crystal & symmetry & case & method & remark & result \\
\hline
gallium zinc oxide (amorphous, 5 Ga per 1 Zn) & - & O atom (of a hydroxyl; neighbours Ga at 1.87 Å (which has 5 O), Ga at 1.94 Å (5 O); H at 0.994 Å; 0.99 Å from the defect) at interstitial H (charge +1; as a hydroxyl; nearest metals Ga at 2.4 Å, Ga at 2.4 Å, Ga at 2.6 Å, Zn at 2.7 Å and Zn at 3.1 Å) & LAK with a full core hole on r²SCAN geometries & such values missed their lab check; a learned potential made the glass & ΔE_onset (O K-edge XAS, relative to the same atom without the defect) 1.88 eV; ΔE_centroid (O K-edge XAS, relative to the same atom without the defect) 1.83 eV \\
beta-Ga2O3 & No. 12 & point defect Au_Ga, gallium site having 6 oxygen neighbours, mean distance 2.00 Å, excess of spin-up over spin-down worth 1 μB at charge +1 and 0 μB at charge 0 & HISS & - & configuration-coordinate difference ΔQ between the q = +1 and q = 0 equilibrium geometries 2.45 amu^½ Å; max. atomic displacement, +1/0 0.32 Å \\
cleavage of the Si-N bond in Si(NH2)(OH)2-N(SiH3)2 (Si3N4 cluster model) by aqueous F⁻ in the presence of NH4⁺ & - & with 3 extra water molecules treated explicitly, 1 mol L⁻¹ preassembled etchant, via an associative pathway & ωB97M-V/SMD//B3LYP-D4 & this method missed its lab check & ΔE_el(separated reactants → reactant complex) -56.6 kJ mol⁻¹; electronic energy of the first transition structure (Si–F formation accompanied by H transfer) measured from the reactants at infinite separation -21.2 kJ mol⁻¹; electronic energy of formation of the first intermediate (adduct) from the isolated reactants -72.0 kJ mol⁻¹; SCF energy of TS2 relative to the separated reactants, Si-O bond making with H transfer -31.5 kJ mol⁻¹; electronic energy ΔE of intermediate 2 (adduct) referenced to the free reactants -73.0 kJ mol⁻¹; electronic energy ΔE of the third TS (transfer of H) measured from the isolated reactants -33.2 kJ mol⁻¹ \\
wurtzite GaN & P63mc & Mg on Ga's site next to Zn on Ga's site, charge 0, spin 1, about Cs symmetry, nucleus: Mg with 4 N at 2.02 to 2.09 Å, part of the defect, 2.09 Å from the atom with the most spin & HSE06 & probably depends on the cell's size & ²⁵Mg NQCC 8.50 MHz; quadrupolar asymmetry parameter η_Q 0.49; integrated spin magnetization in the atom's Voronoi volume 0.014 electrons; local s-channel spin population (PAW-sphere projection) -0.002 electrons; PAW-sphere p spin population of the atom 0.005 electrons; d-orbital spin population in the atom's PAW sphere 0.004 electrons \\
antipolar o-Hf0.5Zr0.5O2 (Pbca) with 12.5% La cation substitution compensated by 3.12% vacancies on the O sublattice & - & 0% biaxial strain relative to the polar phase's (111) plane, lowest-energy orientation for this phase, one Hf14Zr14La4O62 SQS cell & HSE06 on r²SCAN+rVV10 geometries & not checked against measurements & ΔE relative to the polar Pca2_1 film 4.3 meV per formula unit \\
reaction HiPr-amd* → iPr-amd* + H* on Al-terminated NiAl(100) & - & HiPr-amd: N,N'-diisopropylacetamidine, iPr-amd: N,N'-diisopropylacetamidinate & harmonic transition-state theory on r²SCAN+rVV10//rev-vdW-DF2 & the same calculation in rev-vdW-DF2 missed its lab check on barriers & log10 of the forward rate constant in s⁻¹ at 200 °C 3.8; log10 of the forward rate constant in s⁻¹ at 300 °C 5.6; log10 of the forward rate constant in s⁻¹ at 400 °C 6.8; lg(k_rev/s⁻¹) at 300 °C, site-normalised, unit coverages -1.2; log10 of the reactive sticking coefficient at 300 °C 0.0 \\
Ti2AlC & No. 194 & Zn diffusing interstitially & r²SCAN & - & m_Zn at the TS 0 Bohr magnetons; relaxation volume ΔV_rel at the transition state 10.6 Å³; shortest Zn-Al interatomic distance at the saddle point 2.27 Å; shortest Zn-Ti interatomic distance at the saddle point 2.59 Å \\
α-cristobalite SiO2(101) with 4.9 F per nm² & - & ligand transfer F* + AlF(CH3)2 → CH3* + AlF2(CH3), which hands CH3 to a top Si atom (originally bonded to 3 O and 1 F), 1.63 nm² cell & r²SCAN+rVV10 & not checked against measurements & adsorption energy E_ads prior to reaction, with negative values for exothermic adsorption -0.62 eV; reaction energy at infinite separation of both reactants and products -0.60 eV; reaction energy before product desorption, relative to the separated reactants -1.24 eV; product desorption energy 0.64 eV \\
gallium zinc oxide (amorphous, 1 Ga per 1 Zn) & - & Zn atom (with a share of the trapped electrons; neighbours O at 1.97, 2.03 and 2.09 Å; nearest metal Ga at 2.43 Å; 1.87 Å from the defect) at an O vacancy with one H 2.8 Å away (charge -1; as H on metal; the missing O was bonded to 2 Ga and 1 Zn; the metals nearest to the vacant site are Ga at 1.5 Å, Zn at 1.9 Å, Ga at 2.1 Å, Zn at 3.3 Å and Ga at 3.4 Å) & r²SCAN & not checked against measurements; a learned potential made the glass; metals trap two of the electrons; without the cell's charged background, about 0.2 eV higher per unit of positive charge; with the core hole its sign may differ & Zn 1s binding energy shift without final-state effects, relative to the Zn average in the defect-free film 0.53 eV; Zn 1s BE shift (initial state only, same atom, defective minus pristine) 0.44 eV \\
CH3OH* → CH2OH* + H* on Ru(10-15) with 0.6 p-cymene molecules per nm² preadsorbed & - & 1.69 nm² cell, cymene: p-cymene & harmonic transition-state theory on r²SCAN+rVV10//rev-vdW-DF2 & the same calculation in rev-vdW-DF2 missed its lab check on clean surfaces' barriers; the search may have missed a lower arrangement of the layer & log10 of the forward rate constant in s⁻¹ at 200 °C 10.2; log10 of the forward rate constant in s⁻¹ at 300 °C 10.5; log10 of the forward rate constant in s⁻¹ at 400 °C 10.7; lg(k_rev/s⁻¹) at 300 °C, site-normalised, unit coverages 3.7 \\
monoclinic ZrO2 & P21/c & Y on Zr's site next to interstitial H, charge +1, spin 1/2, about C1 symmetry & DD-PBE0 on HSE06 geometries & a lower, rearranged state exists & summed spin population Σρ(H) 0.00 electrons; summed spin population Σρ(O) 1.03 electrons; summed spin population Σρ(Y) 0.01 electrons; summed spin population Σρ(Zr) -0.04 electrons \\
Ga_Hf near the a-HfO2/a-InGa3Zn2O8 interface & - & interface 1, depth 1.9 Å into a-HfO2, 6 oxygen neighbors & HISS & one site in one model; shallow levels aren't counted & equilibrium charge state for E_F = E_VBM of a-InGa3Zn2O8 1 e; stable charge state at the CBM of amorphous InGa3Zn2O8 -1 e \\
isolated W adatom on Cu(100) covered with 0.25 ML of O & - & - & RPBE & not checked against measurements; the adatom is metastable, as it's lower once it enters or rearranges the surface; it may sink or react before it hops; the added element's arrangement is assumed & minimum activation energy for surface diffusion by hopping 0.424 eV \\
aqueous cleavage of the Sn-O bond of Sn(OH)3-OIn(OH)2(H2O) (a cluster model of an oxide of In, Ga, Zn or Sn, such as IGZO or ITO) by HF with H3O⁺ & - & extra explicit H2O: 3, etchant: 1 mol/L, preassociated, pathway: metal binds incoming ligand first & PBE0-D3(BJ)/SMD//B3LYP-D4 & this method missed its lab check; includes the metal's uptake of water; the metal may hold too few waters; forms with a further bridge, which can be much lower, were left out & G_rel of the 1st intermediate (intact bond, new metal-bound group other than H2O, T = 25 °C, referenced to separated reactants) -157.1 kJ mol⁻¹; ΔG(separated reactants → Int2) at 25 °C, with the bond still intact and a new ligand other than water on the metal -110.6 kJ mol⁻¹; Gibbs free energy of TS3 (Sn-O bond cleavage) relative to the separated reactants at 25 °C -107.8 kJ mol⁻¹; ΔG of the product complex vs. separated reactants (25 °C) -134.3 kJ mol⁻¹ \\
amorphous indium gallium zinc oxide with an atomic ratio of In:Ga:Zn = 5:1:3 & - & In atom (bonded to 5 O; to 6 O without the defect; 2.66 Å from the defect) at interstitial H (charge -1; as a hydroxyl; nearest metals In at 2.5 Å, In at 2.5 Å, Zn at 2.5 Å, In at 2.6 Å and In at 2.7 Å) & r²SCAN & such values missed their lab check, which had only other elements; a learned potential made the glass; it may ionize in a larger cell; metals trap two of the electrons, and in HSE06 such forms are almost never as stable as charge +1; includes a lasting rearrangement of the glass & ¹¹⁵In quadrupolar coupling constant C_Q -158 MHz; η_Q 0.70 \\
β-Si3N4(0001) (NH2: 6.0 nm⁻², NH: 6.0 nm⁻²) & - & band of the rock of NH2 bonded to Hf and Si (mixed with the Si-N stretch of NH2 bonded to Hf and Si; one mode per cell) at the reacting site before the step N-HfCl(NH2)2* + NH3 → N-Hf(NH2)3* + HCl (earlier: HfCl4 binds at N-H and loses Cl as HCl, then NH3 replaces the grafted group's Cl with NH2, releasing HCl (twice)), 1.5 nm² supercell & rev-vdW-DF2 & such values missed their lab check in r2SCAN+rVV10; less sure, as it couples to atoms that were held & harm. freq. 822 cm^-1 \\